r²SCAN gives Mg solute at the fcc Ir Σ7 (321)[$\bar{1}$11] STGB (solute coverage of 1.21 nm⁻²) (remark: this method missed its lab check) a ΔE$_{seg}$ of the lowest-energy segregation site vs. the most stable bulk Ir site (negative = favourable) of -0.17 eV.